formula  space group  case  expt.  theory  remark  surface formation energy [J/m2]
IrPd  P4/mmm  (110) surface, 9.7 Å film  -  MACE-MPA-0 (machine-learned potential)  -  2.11
FeCoB(0 1 0) surface  Ima2, No. 46  thickness t = 7.5 Å  -  DFT-PBE  doubtful: it includes the strain energy of another functional's geometry  3.36
Cu3Au-type HfIr3(1 1 1) surface  -  thickness t = 4.5 Å  -  DFT-r2SCAN  doubtful: it includes the strain energy of another functional's geometry  2.55
cobalt(1 1 1) surface  Fm-3m, No. 225  thickness t = 6.0 Å  Co (Fm-3m): mean surface energy = 2.282 J/m² (high temperature, near melting point)  EAM (force field)  -  2.41
rock-salt aluminum nitride(1 1 0) surface  -  thickness t = 7.2 Å  -  SCAN  -  3.64
Mg2SnS3(10-10) surface  P-3m1, No. 164  thickness t = 16.4 Å  -  r2SCAN+D3(BJ)  -  0.87
SnPbSSe(11-20) surface  P3m1, No. 156  thickness t = 4.1 Å  -  PET-OMat-S (machine-learned potential)  -  0.15
indium bismuthide(1 0 0) surface  P4/nmm, No. 129  thickness t = 9.7 Å  -  DFT-PBE  doubtful: it includes the strain energy of another functional's geometry  0.37